Compound & System & Functional & Remark & ¹⁷O C_Q [MHz] \\
\hline
a-InGaZnO$_4$ (low density, 4.75 g/cc) & O atom (bonded to 2 In and 1 Ga; 3.68 Å from the defect) at an O vacancy (charge +2; the missing O was bonded to 1 In and 2 Ga; nearest metals In at 2.0 Å, Ga at 2.7 Å, Ga at 3.0 Å, Ga at 3.2 Å and Ga at 3.7 Å) & LAK on r²SCAN geometries & such values missed their lab check; a learned potential made the glass; includes a lasting rearrangement of the glass & 3.64 \\